First-principles data

compound  symmetry  system  method  remark  result
BaMgBiF  P4/nmm, #129  -  r²SCAN+rVV10  -  highest phonon frequency 300 cm-1; highest longitudinal phonon frequency at gamma 300 cm-1; mean phonon frequency 146 cm-1; Debye temperature of the mean phonon frequency 281 K; widest phonon gap 39 cm-1; zero point energy 27.2 meV/atom
CaPdIrO6  P-31c  -  DFT (r2SCAN)  without LO-TO splitting  top optical phonon 701 cm⁻¹
svyatoslavite (CaAl2Si2O8)  -  electrons  HSE06 + spin-orbit coupling  -  Seebeck coefficient at 300 K (doping 1e+18 per cm³) -404 μV/K; Seebeck coefficient at 300 K (doping 1e+19 per cm³) -214 μV/K; Seebeck coefficient at 300 K (doping 1e+20 per cm³) -68 μV/K
RhSbSe  P2_13, #198  -  DFT (r2SCAN)  signs depend on the cell's orientation  ions' part of the Pockels coefficient (r41) 0.22 pm/V
CuBe2GaSe4  I-42m  -  DFT (r2SCAN)  -  highest polar longitudinal frequency 537 cm-1
YSbSe3  P2_1/m, #11  -  r²SCAN+rVV10  -  calculated band gap 1.1 eV
Ge7Si9  Pm, #6  -  HSE06 + spin-orbit coupling  -  undoped Seebeck coefficient (600 K) -27 μV/K; undoped Seebeck coefficient (900 K) -7 μV/K
La2MgMoO6  P-1, #2  -  r²SCAN+U and HSE06  -  static permittivity 26
SrSi2  P4_332, #212  electrons  HSE06 + spin-orbit coupling  -  Seebeck coefficient at 300 K (doping 1e+18 per cm³) 105 μV/K; Seebeck coefficient at 300 K (doping 1e+19 per cm³) 51 μV/K; Seebeck coefficient at 300 K (doping 1e+20 per cm³) -182 μV/K; Seebeck coefficient at 300 K (doping 1e+21 per cm³) -52 μV/K
InCrMo2O8  P-3m1, #164  -  r²SCAN+U  has imaginary modes; without LO-TO splitting  top optical phonon 982 cm⁻¹
Ba3SmInS6  R-3c  -  r²SCAN+rVV10  4f levels left out  calculated least direct gap 2.95 eV
MgV4O9  P4/n, #85  temp. 300 K  r²SCAN+U  -  median free path (heat carriers) 1.5 nm; median speed (heat carriers) 2.2 km/s; median lifetime (heat carriers) 0.72 ps
La2ZnO4  C2/m, #12  Zn 2p3/2 core level  hybrid DFT (HSE06)  -  binding energy from the valence band top 1017.02 eV
GdPdP  P63/mmc  -  DFT (r2SCAN)  -  mean on site force constant (Gd) 92 N/m; mean on site force constant (Pd) 117 N/m; mean on site force constant (P) 132 N/m
Ba2Bi2O7  Imma, #74  electrons  r²SCAN + spin-orbit coupling  The undoped crystal's own electrons and holes change the coefficient by 10 μV/K or more up to 10¹⁸ per cm³ at 600 K and up to 10¹⁹ at 900 K, and the second set's often at heavier doping and lower temperature too. Those values hang on the gap, and on giving electrons and holes the same relaxation time. r2SCAN usually makes a gap too narrow. HSE06 gives these bands a gap of 1.47 eV  Seebeck coefficient at 300 K (doping 1e+18 per cm³) -355 μV/K; Seebeck coefficient at 300 K (doping 1e+19 per cm³) -170 μV/K; Seebeck coefficient at 300 K (doping 1e+20 per cm³) -50 μV/K
KCa(CO3)F  P-6m2, #187  -  DFT (r2SCAN)  -  vibrational free energy (50 K) 80 meV/atom; vibrational free energy (100 K) 78 meV/atom; vibrational free energy (200 K) 65 meV/atom; vibrational free energy (298 K) 45 meV/atom; vibrational free energy (600 K) -52 meV/atom; vibrational free energy (1000 K) -233 meV/atom
MgCdSn2As4  I-4, #82  -  r²SCAN and r²SCAN+rVV10  -  electronic permittivity 11.5; ionic permittivity 2.45; refractive index 3.39; birefringence 0.089; reflectance below the gap 0.296; electronic polarisability 41.0 Å³ per formula unit
ScIr3Si7  R-3c, #167  -  HSE06 + spin-orbit coupling  -  undoped Seebeck coefficient (300 K) -40 μV/K; undoped Seebeck coefficient (600 K) -34 μV/K; undoped Seebeck coefficient (900 K) -20 μV/K
MgSb2F12  C2, #5  temp. 300 K  r²SCAN+rVV10  -  lattice thermal conductivity 1.8 W/(m K); isotopically pure lattice thermal conductivity 1.8 W/(m K); lattice thermal conductivity in 100 nm grains 1.5 W/(m K); lattice thermal diffusivity 0.67 mm²/s; isochoric heat capacity 2.63 MJ/(m³ K); heat capacity weighted anharmonic linewidth percent of frequency 2.8
Ca2WO5  C2, #5  -  DFT (r2SCAN)  -  cohesive energy with spin-orbit coupling 6.16 eV/atom
RbMnBr3  P63cm  -  r²SCAN+U+rVV10  -  highest phonon frequency 227 cm-1; mean phonon frequency 97 cm-1; Debye temperature of the mean phonon frequency 186 K; widest phonon gap 0 cm-1; zero point energy 18.0 meV/atom; isochoric specific heat at 298 K 0.321 J/(g K)
Rb2Co(H2P2O7)2·2H2O  P-1  -  r²SCAN+U  -  nearest neighbours (H–O) 0.98 Å; nearest neighbours (P–O) 1.50 Å; nearest neighbours (Co–O) 2.09 Å; nearest neighbours (Rb–O) 2.90 Å
Zr4Fe4Si7  I4/mmm, #139  -  DFT (r2SCAN)  without LO-TO splitting  top optical phonon 454 cm⁻¹
NaMgSb  P4/nmm, #129  holes  r²SCAN + spin-orbit coupling  -  highest power factor over relaxation time (300 K) 12 ×10¹⁰ W/(m K² s); highest power factor over relaxation time (600 K) 37 ×10¹⁰ W/(m K² s); highest power factor over relaxation time (900 K) 60 ×10¹⁰ W/(m K² s)